| crystal | space group | system | theory | remark | result |
|---|---|---|---|---|---|
| Si0.5Ge0.5(100)-(2×1), with one H on each dimer atom | - | etch step (*Si)2(*SiH)GeF + HF(g) → (*Si)(*SiH)GeF2 + *SiH (HF breaking the Ge-Si back bond), initial bond lengths at one Ge site: Ge–F 1.76 Å, Ge–Si 2.40, 2.41, 2.45 Å, cell area 1.22 nm² | r2SCAN+rVV10 | not checked against measurements; one random arrangement of the alloy | adsorption energy before reaction (negative if bound) -0.56 eV; reaction energy (from the separated reactants to the product) -0.15 eV |
| Al2Ti | No. 65 | Al self-interstitial, cell chosen so that a < b | r²SCAN | a host atom left its site as it relaxed; another form has nearly the same energy | relaxation volume (216-site supercell) 23.6 Å³; distance from the defect atom to the nearest Al atom 2.35 Å |
| gas-phase ion-pair formation e⁻ + BMe(NH3) → B(NH3)⁺ + CH3⁻ + e⁻ | - | - | B2GP-PLYP-D3(BJ)//ωB97X-D3(BJ) | not checked against measurements | thermochemical threshold energy at 0 K 9.61 eV |
| polar orthorhombic (Pca21) ZrO2 with Sr on 3.12% of the cation sites and compensating vacancies on 1.56% of the O sites | - | -1% biaxially strained (111) film, disorder represented by a single Zr31SrO63 SQS, concerted polarization flip via Pbcm as the oxygens pass between cations from one side of their plane to the other | r²SCAN | the same calculation in r2SCAN+rVV10 missed its lab check; real films switch at far lower fields | intrinsic coercive field from the path's steepest slope (forward) 15.5 MV/cm; intrinsic coercive field from the path's steepest slope (backward) 15.2 MV/cm |
| gas-phase reaction NbCl4(OMe) → NbCl4 + OMe | - | - | r2SCAN-D4//PBE0-D3(BJ) | not checked against measurements | bond dissociation enthalpy at 298 K 320.4 kJ/mol |
| P42/nmc tetragonal Hf0.5Zr0.5O2, Ba on 3.12% of cation sites, compensating O vacancies on 1.56% of O sites | - | epitaxially strained to the (001) plane of the polar phase at +2% biaxial strain, in its own lowest-energy orientation, single Zr16Hf15BaO63 SQS | r²SCAN | not checked against measurements; the tetragonal cell is distorted, and is tetragonal only on average | shortest edge of the pseudocubic cell 5.102 Å; middle edge of the pseudocubic cell 5.156 Å; longest edge of the pseudocubic cell 5.394 Å |
| the reaction OCH(O)NCHO* → OCHNCHO* + O* on Cu(111) | - | - | rev-vdW-DF2 | - | C-O distance in the transition state (breaking bond) 1.75 Å; magnitude of the transition state's imaginary frequency (rigid slab) 339 cm-1; net Bader charge on the adsorbate in the transition state -1.65 e; zero-point correction to the forward barrier -0.04 eV |
| a-Al2O3 with a surface OH coverage of 7.2 per nm² | - | Mo(CO)6 adsorbed on a full inhibitor layer of butylphosphonic acid (bound by BuPO3H2 + OH* → PC4H10O3* + H2O; 5.4 per nm²), less one molecule per cell,, cell footprint 1.11 nm², gas pressure set to 10 Pa | transition-state theory on HSE06-D3(BJ)//r2SCAN+rVV10 | not checked against measurements; one patch of a glass that a learned potential made; the reference layer relaxed to a lower form; the slab has a lower form; with estimated vibrations | log10 of the equilibrium fractional coverage by the intact molecule, ignoring reactions (250 °C) -7.4 |